Task: estimate the RPBE//r2SCAN+rVV10 result for the ligand transfer F* + SiCl3(CH3) → Cl* + SiFCl2(CH3), which hands Cl to a top Al atom (originally bonded to 5 F) on α-AlF3(01-12) at its fivefold-coordinated site (cell area 1.92 nm²) (remark: not checked against measurements).
Answer: ΔE_min of the bound states found relative to the separated reactants -0.30 eV

Q: What does rev-vdW-DF2//r2SCAN+rVV10 give for the ligand transfer F* + B(CH3)3 → CH3* + BF(CH3)2, which hands CH3 to a top In atom (originally bonded to 6 F) on InF3(01-12) surface (cell area 1.17 nm²) (remark: not checked against measurements)?
A: The ΔE_min of the bound states found relative to the separated reactants is -1.13 eV and the reaction energy from the most stable bound state found to the separated products is 0.91 eV.